{"formula": "YZr2Ni9", "sg": "P4/mmm", "case": "neutral Y vacancy, 48-atom cell", "xc": "LDA (VWN)", "remark": "doubtful", "average DOS within approximately ±0.4 eV of the Fermi level [states/eV per atom]": 0.885}
{"formula": "Ir₃Si", "sg": "I4/mcm", "xc": "TASK", "average DOS within approximately ±0.4 eV of the Fermi level [states/eV per atom]": 0.519}
{"formula": "Ti₈C₅", "sg": "R3̄m", "case": "Rh-for-Ti substitution (3-fold site), 1 in 16", "xc": "HSE06 hybrid DFT", "average DOS within approximately ±0.4 eV of the Fermi level [states/eV per atom]": 0.378}
{"formula": "NbTaCu₃O₈", "sg": "P1", "xc": "DFT (PBEsol)", "remark": "not the ground state; doubtful: two programs disagree under PBEsol", "average DOS within approximately ±0.4 eV of the Fermi level [states/eV per atom]": 0.284}
{"formula": "TiCr2", "sg": "Fd-3m", "xc": "r²SCAN+SOC", "average DOS within approximately ±0.4 eV of the Fermi level [states/eV per atom]": 0.594}
{"formula": "Pt₂BaAs₂", "sg": "I4/mmm", "case": "neutral Ba vacancy, 30-atom cell", "xc": "DFT (PBEsol)", "average DOS within approximately ±0.4 eV of the Fermi level [states/eV per atom]": 0.452}
{"formula": "Ga₃Zn₈Sr₃", "sg": "P1̄", "case": "neutral Zn vacancy (9-fold site), 28-atom cell", "xc": "HSE06 hybrid DFT", "average DOS within approximately ±0.4 eV of the Fermi level [states/eV per atom]": 0.342}
{"formula": "In₃CuPd₁₂", "sg": "P4/mmm", "case": "Ag-for-Pd substitution (site 1 of 5), 1 in 24", "xc": "HSE06 hybrid DFT", "average DOS within approximately ±0.4 eV of the Fermi level [states/eV per atom]": 0.477}
{"formula": "Sn₂NbSe₃S₃", "sg": "Cm", "xc": "HISS", "average DOS within approximately ±0.4 eV of the Fermi level [states/eV per atom]": 0.145}
{"formula": "Al₃Ga₂CuY₃", "sg": "P31m", "xc": "DFT (PBEsol)", "average DOS within approximately ±0.4 eV of the Fermi level [states/eV per atom]": 0.408}
{"formula": "RuCu4Al5", "sg": "Cm", "case": "neutral Cu vacancy (next to 6 Al, 3 Cu and 1 Ru), 30-atom cell", "xc": "r²SCAN+SOC", "average DOS within approximately ±0.4 eV of the Fermi level [states/eV per atom]": 0.335}
{"formula": "Al₄Ga₃Sr", "sg": "P4/mmm", "case": "Ge-for-Al substitution, 1 in 16", "xc": "r²SCAN-L", "average DOS within approximately ±0.4 eV of the Fermi level [states/eV per atom]": 0.270}